Compound  Symmetry  Case  Theory  Result
orthorhombic intermetallic Sc8Rh2Al  Imm2  -  r2SCAN  bare conduction-electron plasma energy E_p 1.83 eV; smallest principal Drude plasma energy ħω_p 1.65 eV; lowest-energy plasmon 13.12 eV; −ε′/ε″ (633 nm) 0.05; solar absorptance at zero transmittance 46 %; daylight transmittance of a 10 nm film 29 %
Sc8GaS4  I4/m  -  r2SCAN  plasma energy 2.00 eV; rms Fermi velocity ⟨v_F²⟩^(1/2) 2.63 ×10⁵ m/s; ρλ 35.1 ×10⁻¹⁶ Ω m²; plasma frequency along the direction where it is lowest 1.78 eV; ω_p,max 2.39 eV; ρλ along the most favorable axis 28.4 ×10⁻¹⁶ Ω m²
Ag8Ga2Sn  Imm2  -  r2SCAN  hyperbolic window width 0.00 eV; average interband dielectric loss factor ε″ over the 800–2500 nm band 46
AgAu5Al  P4/mmm  -  r2SCAN  ε_2^inter(3 eV) 5.8; ε_2^inter(5 eV) 4.2
rhombohedral K2PtI6O18  R-3  -  GW (G0W0@r2SCAN)  calculated VBM–CBM gap 4.51 eV
monoclinic La4SeBr5  C2/m  -  r2SCAN+rVV10  cell volume per atom 32.4 Å³/atom
triclinic C12H6F2N2O2  P-1  -  r2SCAN+rVV10  conduction-band effective mass at 17° from [11−1] 1.8 m_0; conduction-band effective mass at 23° from [111] 3.5 m_0; conduction-band effective mass at 23° from [1−10] 9.4 m_0
rhombohedral rubidium potassium gold phosphide (RbK2Au3P2)  R-3m  -  r2SCAN+rVV10  magnitude of e²qQ/h at the K site 0.331 MHz; highest-frequency K NQR line 0.165 MHz; principal component of the electric field gradient at the phosphorus site -0.97 ×10²¹ V/m²; EFG asymmetry parameter η at the P site 0.00
monoclinic sodium cerium scandium selenide (Na2CeScSe4)  P2/m  -  HSE06  calculated smallest direct gap 2.45 eV
orthorhombic intermetallic CaIn4Ga2  Cmmm  -  r2SCAN  nearest-neighbour Ga–Ga distance 2.44 Å; first-neighbor distance r(In–Ga) 2.86 Å; first-neighbor distance r(Ca–Ga) 3.45 Å
Na2CaPbO4  P2/m  -  r2SCAN  first-neighbor distance r(Pb–O) 2.14 Å; first-neighbor distance r(Ca–O) 2.34 Å; first-neighbor distance r(Na–O) 2.39 Å
monoclinic lanthanum cerium titanium oxide (LaCe3Ti4O12)  Pm  -  r2SCAN+U  cell volume per atom 12.5 Å³/atom
orthorhombic CrRb2Cl4F2  Fmmm  -  r2SCAN+U+rVV10  largest spin magnetic moment in an atom-centered sphere 1.64 Bohr magnetons
BaSr2SnO5  Immm  -  r2SCAN  magnitude of e²qQ/h at the Sr site 50.5 MHz; highest-frequency Sr NQR line 8.05 MHz; principal component of the electric field gradient at the tin site -2.99 ×10²¹ V/m²; EFG asymmetry parameter η at the Sn site 0.26
orthorhombic barium gold oxide (Ba2AuO3)  Cmcm  -  r2SCAN shifted to the HSE06 gap  n_a(589 nm) 2.32; refractive index at 589 nm for light polarized along b 2.30; n (E ∥ c, λ = 589 nm) 2.23
Mg2Ir2Al  Immm  -  r2SCAN  CIELAB lightness L* 79; a* (CIELAB colour) 0.00; CIE b* 4; metric chroma C*_ab 4
monoclinic barium metatitanate  P21/m  -  r2SCAN  elastic constant C46 7.7 GPa
Ag2SnTe3  Cmc21  -  r2SCAN+rVV10  energy above the hull (EAH) 48 meV per atom; energy of cohesion 3.00 eV/atom; ρ_calc 6.02 g cm⁻³; formation enthalpy with spin-orbit coupling -0.106 eV/atom
rhombohedral rubidium neptunium selenide (RbNpSe2)  R-3m  237Np Mössbauer spectroscopy  r2SCAN+rVV10  Np isomer shift relative to NpAl2 24 mm/s
orthorhombic cesium palladium uranium sulfide (Cs2Pd3US6)  Fmmm  -  r2SCAN+rVV10  modulus of elasticity in shear 15.2 GPa; Young's modulus E 39.5 GPa; Poisson's ratio (μ) 0.30; ρ_calc 5.39 g cm⁻³; hydrostatic bulk modulus 31.3 GPa; A^U 0.62
NaCaAs  F-43m  -  HSE06  calculated VBM–CBM gap 2.36 eV
Ca2PbUS6  R3  -  r2SCAN+rVV10  m_h* (ab plane) 1.4 m_0; hole eff. mass (c direction) 0.88 m_0
monoclinic thallium lanthanum actinium selenide (Tl2LaAcSe4)  P2/m  -  r2SCAN+rVV10  conduction-band effective mass at 10° from the a axis 0.86 m_0; effective electron mass in the b direction 1.2 m_0; conduction-band effective mass at 10° from the normal to the (001) plane 1.7 m_0
SnGeO3  R-3  -  r2SCAN  energy above the hull (EAH) 62 meV per atom; energy of cohesion 4.74 eV/atom; ρ_calc 4.76 g cm⁻³; formation enthalpy with spin-orbit coupling -1.598 eV/atom
tetragonal intermetallic CrNi14Cu  P4/mmm  -  r2SCAN  cell volume per atom 10.7 Å³/atom
PS3F  Pc  -  r2SCAN+rVV10 shifted to the HSE06 gap  long-wavelength index of refraction 2.09; ε_∞ 4.35; refractive index n (λ = 589 nm) 2.18; zero-frequency electronic birefringence Δn(0) 0.061; birefringence (λ = 589 nm) 0.084; Abbe number 16
brannerite-type copper(II) metavanadate  C2/m  -  r2SCAN  cell volume per atom 11.0 Å³/atom
RbPtO2  Cmcm  -  r2SCAN  incompressibility 33 GPa
monoclinic Gd2K2Sb2Se9  C2/m  -  r2SCAN+rVV10  size of the spin moment per gadolinium atom with spin-orbit interaction included 6.98 Bohr magnetons
L10 manganese aluminum  -  -  r2SCAN  ε_2^inter(0.5 eV) 43; ε_2^inter(0.75 eV) 42; ε_2^inter(1 eV) 33; ε_2^inter(1.25 eV) 30; ε_2^inter(1.5 eV) 23; ε_2^inter(2 eV) 18
orthorhombic intermetallic YZrCu4  Pmmm  -  r2SCAN  4d orbital population per Y atom (occupied states) 2.4; occupied Y 4d band center relative to the Fermi level -2.37 eV; 4d orbital population per Zr atom (occupied states) 3.2; occupied Zr 4d band center relative to the Fermi level -2.12 eV; 3d orbital population per Cu atom (occupied states) 9.7; occupied Cu 3d band center relative to the Fermi level -3.26 eV
Ba8IrAu2  C2/m  -  r2SCAN+rVV10  elastic constant C46 0.8 GPa